First-principles data

r2SCAN+D3(BJ) predicts that a freestanding sheet of TaNi2Te3 (#11) (2 layers) has a mean distance to the closest neighbouring atom of 2.532 Å, an out-of-plane distance between the outermost atoms of 10.81 Å and a mean interlayer d-spacing of 6.940 Å.

r²SCAN gives the TaAu5(110) surface (#123) (6.2 Å film) a mean distance to the closest neighbouring atom of 2.826 Å, a distance between the top and bottom atomic planes of the slab of 4.230 Å and a minimum interatomic distance of 2.739 Å.

GGA-PBEsol predicts that the (010) surface of Ba2Se3 (Cmc21) (13.2 Å film) has a mean distance to the closest neighbouring atom of 2.868 Å, a distance between the top and bottom atomic planes of the slab of 12.87 Å and a minimum interatomic distance of 2.403 Å.

HSE06 predicts that the (100) surface of RbSnCl3 (P21/m) (16.5 Å film) has a mean distance to the closest neighbouring atom of 2.669 Å, a distance between the top and bottom atomic planes of the slab of 15.15 Å and a minimum interatomic distance of 2.473 Å.

r²SCAN predicts that the AgGeSiP3(010) surface (#8) (5.6 Å film) has a mean distance to the closest neighbouring atom of 2.289 Å, a distance between the top and bottom atomic planes of the slab of 4.686 Å and a minimum interatomic distance of 2.203 Å.

r²SCAN predicts that the (11-20) surface of InSnBi (P3m1) (8.5 Å film) has a mean distance to the closest neighbouring atom of 3.079 Å, a distance between the top and bottom atomic planes of the slab of 6.841 Å and a minimum interatomic distance of 3.013 Å.

r²SCAN gives the (110) surface of Y5ScCu4 (P4/mmm) (7.3 Å film) a mean distance to the closest neighbouring atom of 2.932 Å, a distance between the top and bottom atomic planes of the slab of 4.959 Å and a minimum interatomic distance of 2.813 Å.

r2SCAN+rVV10 predicts that a sheet of SnSe (P21/m) (4 layers) has a mean distance to the closest neighbouring atom of 2.742 Å, an out-of-plane distance between the outermost atoms of 20.34 Å and a mean interlayer d-spacing of 5.794 Å.

r²SCAN gives the Ca4PdIn(001) surface (#15) (8.4 Å film) a mean distance to the closest neighbouring atom of 2.980 Å, a distance between the top and bottom atomic planes of the slab of 7.921 Å and a minimum interatomic distance of 2.786 Å.

r²SCAN predicts that the (001) surface of ScGe2 (Cmcm) (3.8 Å film) has a mean distance to the closest neighbouring atom of 2.626 Å, a distance between the top and bottom atomic planes of the slab of 2.144 Å and a minimum interatomic distance of 2.501 Å.

HSE06 predicts that the LuO2(010) surface (#12) (7.1 Å film) has a mean distance to the closest neighbouring atom of 1.902 Å, a distance between the top and bottom atomic planes of the slab of 5.451 Å and a minimum interatomic distance of 1.437 Å.

r²SCAN gives the Ti4AgZn(110) surface (#123) (4.2 Å film) a mean distance to the closest neighbouring atom of 2.659 Å, a distance between the top and bottom atomic planes of the slab of 3.311 Å and a minimum interatomic distance of 2.622 Å.

r²SCAN gives the (11-20) surface of MgB (R-3m) (6.2 Å film) a mean distance to the closest neighbouring atom of 2.028 Å, a distance between the top and bottom atomic planes of the slab of 5.015 Å and a minimum interatomic distance of 1.603 Å.

GGA-PBEsol predicts that the Fe3Pt(0001) surface (#194) (14.9 Å film) has a mean distance to the closest neighbouring atom of 2.556 Å, a distance between the top and bottom atomic planes of the slab of 12.75 Å and a minimum interatomic distance of 2.508 Å.

r²SCAN gives the (10-10) surface of MoIr3 (P63/mmc) (14.2 Å film) a mean distance to the closest neighbouring atom of 2.677 Å, a distance between the top and bottom atomic planes of the slab of 12.45 Å and a minimum interatomic distance of 2.643 Å.

r²SCAN gives the Mg6ZnIn2(10-10) surface (#189) (21.0 Å film) a mean distance to the closest neighbouring atom of 2.883 Å, a distance between the top and bottom atomic planes of the slab of 19.02 Å and a minimum interatomic distance of 2.759 Å.